DFT results

| compound | symmetry | system | functional | remark | result |
|---|---|---|---|---|---|
| V4Pd | Fmmm, No. 69 | at a pressure of 8 GPa | DFT-PBEsol | - | DOS near E_F (about ±0.2 eV) 1.171 states/eV per atom |
| SnCd3Se4 | I4/mmm, No. 139 | - | DFT-PBEsol | - | DOS near E_F (about ±0.2 eV) 0.181 states/eV per atom |
| RhGa2 | Fm-3m, No. 225 | - | rSCAN | - | DOS near E_F (about ±0.2 eV) 0.459 states/eV per atom; mean carrier speed at the Fermi energy 8.752 10⁵ m/s |
| gamma-ZrH | P42/mmc | -0.8% biaxial strain in the (001) plane | DFT-PBEsol | - | DOS near E_F (about ±0.2 eV) 0.557 states/eV per atom; E_strain 0.921 meV atom⁻¹; mean in-plane normal stress in the tension-positive convention -1.094 GPa |
| ZrTa2Ti3Sn3 | Amm2, No. 38 | - | HISS | - | DOS near E_F (about ±0.2 eV) 0.289 states/eV per atom |
| Ta2V4FeIr | Pm | - | DFT-HSE06 | - | DOS near E_F (about ±0.2 eV) 0.411 states/eV per atom |
| Y6In2N | Fm-3m | - | DFT-PBEsol | doubtful | DOS near E_F (about ±0.2 eV) 0.678 states/eV per atom |
| YCuZnAl2 | I4mm | - | r²SCAN+rVV10 | - | DOS near E_F (about ±0.2 eV) 0.347 states/eV per atom |